DFT results

- argutite (GeO2), germanium-site nickel, charge -2, spin 1, about D2h symmetry, nucleus: Ge with 6 O at 1.80 to 1.93 Å, 3.43 Å from the atom with the most spin, mean of 4 alike: HSE06 ⁷³Ge NQCC (eQV_zz/h) 34.2 MHz, EFG asymmetry parameter η 0.58, Voronoi spin population of the atom 0.002 electrons, net s-electron spin within the atom's projector augmented-wave sphere 0.001 electrons, integrated p spin density inside the atomic PAW sphere 0.001 electrons